| Formula | Case | Method | Remark | log10 of the Ru(0001)/Si2N2O uptake rate ratio at 150 °C | log10 of the Ru(0001)/Si2N2O uptake rate ratio at 250 °C | log10 of the Ru(0001)/Si2N2O uptake rate ratio at 350 °C |
|---|---|---|---|---|---|---|
| bare Ru(0001) versus amorphous Si2N2O with 1.7 NH2, 3.4 OH and 3.4 NH per nm² | initial uptake of tricarbonyl(trimethylenemethane)ruthenium after the inhibitor (dimethylamino)trimethylsilane (100 Pa; a full layer wherever it stays), precursor at 10 Pa | transition-state theory on rev-vdW-DF2//r2SCAN+rVV10 (no better than guessing on published processes) | this method missed its lab check on sticking probabilities; first steps on ideal surfaces, not a film's selectivity; one patch of a glass that a learned potential made; the slab has a lower form; this approach missed its lab check on selectivity; uptake on Ru(0001) is rough; uptake on Si2N2O is rough | 15.3 | 12.1 | 9.9 |